Computed values

compound; space group; functional; result
Ni4Cu5; I4/mmm, no. 139; r²SCAN; "plasma frequency ω_p 5.71 eV; v_F,rms 4.05 ×10⁵ m/s; figure of merit ρ_0λ 7.97 ×10⁻¹⁶ Ω m²; lowest free-carrier plasma energy 5.60 eV; largest intraband plasma frequency 5.76 eV; product of resistivity and electron mean free path along the most favourable axis 7.66 ×10⁻¹⁶ Ω m²"
KPuSnS3; P21/m; r²SCAN+rVV10; "in-plane effective mass of holes 1.3 m₀; m*_DOS,h 2.7 m₀; effective density of states at the valence band edge at 300 K 1.1e+20 cm^-3; energy separation to the next valence band of the same spin 0.16 eV; energy separation between the spin-up and spin-down valence-band maxima 0.88 eV"
C17H11N2O4Re; P-1; r²SCAN+rVV10; theoretical energy gap 2.1 eV
Ag2Nb4O11; R3c, no. 161; r²SCAN; "average volume of silver atoms by Bader partitioning 18.9 Å³; average volume of niobium atoms by Bader partitioning 8.8 Å³; average volume of oxygen atoms by Bader partitioning 12.2 Å³"